Computed values

compound & symmetry & system & functional & remark & ω_max(Γ) [cm^-1] \\
\hline
rhombohedral ordered Sn1.5Ge1.5N4 & R3 & - & PET-MAD-S 1.6 (machine-learned potential) & without LO-TO splitting & 813 \\
tungsten ditelluride & - & 2D form, biaxially strained in plane by -1% & DFT-PBEsol & without LO-TO splitting & 250 \\
β-lithium aluminide & - & - & DFT-PBEsol & without LO-TO splitting & 368 \\
trigonal ordered Ge0.875Si0.125 & P3m1 & - & GFN1-xTB (tight binding) & without LO-TO splitting & 314 \\
rhombohedral Cr2BiInO6 & R3 & - & PET-OMat-S (machine-learned potential) & without LO-TO splitting & 606 \\
Pt3Te2 & - & sheet, +1% biaxial strain in its plane & DFT-PBE & without LO-TO splitting & 200 \\
trigonal ordered HgS0.25Se0.5Te0.25 & P3m1 & - & SevenNet-0 (machine-learned potential) & without LO-TO splitting & 234 \\
In2PAs & P-4m2 & - & PET-OMat-S (machine-learned potential) & without LO-TO splitting & 282 \\
trigonal iridium ditelluride & - & +3% biaxial strain parallel to (0001) & optB88-vdW & without LO-TO splitting & 153 \\
B2 nickel monoaluminide & - & uniaxial [001] strain of +3.6%, laterally clamped & DFT-PBEsol & without LO-TO splitting & 284 \\
rhombohedral ordered AlP0.75As0.25 & R3m & +2.25% shear deformation between [1-100] and [0001] & DFT-PBE & without LO-TO splitting & 447 \\
rhombohedral ordered GaTe0.5Se0.5 & R3m & under biaxial strain of -3.6% in the (0001) plane, other dimensions fixed & DFT (LDA) & without LO-TO splitting & 312 \\